With r2SCAN0, we obtain for Cu₄Zr₂Te₅S in #8 a theoretical smallest direct gap of 1.629 eV.